HSE06 hybrid DFT run on Bi8O8Te3S (P4/mmm) (remark: doubtful: it includes the strain energy of another functional's geometry) finished: ΔEf = -0.86 eV/atom
MS2 run on Sn5Si3 (P-4m2) (remark: doubtful: it includes the strain energy of another functional's geometry) finished: ΔEf = 0.16 eV/atom
PET-MAD-S 1.6 (machine-learned potential) run on Zn8Ge (I4/mmm) finished: ΔEf = 0.07 eV/atom
vdW-DF-C09 run on LuSbO4 (I41/amd) (remark: doubtful: it includes the strain energy of another functional's geometry) finished: ΔEf = -2.21 eV/atom